Calculated properties

Within DFT-PBE, As_{Sb} in CoCuInSb (No. 31) (12.5% As doping) is found to have a lattice constant a of 3.956 Å, a lattice parameter b of 5.107 Å, a lattice constant c of 7.093 Å, a mean dopant-site bond length (CN = 6) of 2.514 Å and a volume change per atom of -1.162 %.
Cl substituting for O in delafossite CuInO2 (R-3m) (1 in 14) was studied in DFT-PBEsol, where its lattice constant a equals 3.339 Å, its lattice constant c equals 17.60 Å, its average distance from the dopant site to its nearest neighbor equals 2.024 Å and its volume change per atom equals 4.657 %.
Within DFT-r2SCAN, ordered Ga₀.₄Al₀.₆P (No. 8) is found to have a lattice constant a of 12.81 Å, a lattice parameter b of 3.866 Å, a lattice constant c of 9.462 Å, a calculated density of 3.056 g/cm³, an average distance from each atom to its closest neighbor of 2.365 Å and a cell angle beta (conventional cell) of 119.5 deg.
Within DFT-r2SCAN, ScIn₂Cu₃O₆ (No. 12) is found to have a lattice constant a of 5.684 Å, a lattice parameter b of 9.847 Å, a lattice constant c of 6.047 Å, a calculated density of 5.798 g/cm³, an average distance from each atom to its closest neighbor of 1.910 Å and a cell angle beta (conventional cell) of 108.2 deg.
Al substituting for Zn in Na2MgZnAs2 (P-4m2) (under -2% of biaxial strain in the (001) plane, 1 in 4) was studied in DFT-PBEsol, where its lattice constant a equals 4.138 Å, its lattice constant c equals 7.266 Å, its mean dopant-site bond length (CN = 8) equals 2.775 Å and its volume change per atom equals 0.929 %.
Ge_{In} in ordered CuIn₀.₅Ga₀.₅O₂ (No. 164) (1 out of 4) was studied in DFT-PBEsol, where its lattice constant a equals 3.104 Å, its lattice constant c equals 11.52 Å, its mean dopant-site bond length (CN = 6) equals 1.945 Å and its volume change per atom equals -1.512 %.
TaWN₂ (No. 156) was studied in DFT-PBEsol, where its lattice constant a equals 3.031 Å, its lattice constant c equals 6.164 Å, its calculated density equals 13.30 g/cm³, its average distance from each atom to its closest neighbor equals 1.965 Å and its minimum interatomic distance equals 1.950 Å.
Al_{Ge} in ordered Ge₀.₁₂₅Si₀.₈₇₅ (No. 160) (1 out of 4) was studied in DFT (LDA), where its lattice constant a equals 3.844 Å, its lattice constant c equals 37.85 Å, its mean dopant-site bond length (CN = 4) equals 2.405 Å and its volume change per atom equals 0.506 %.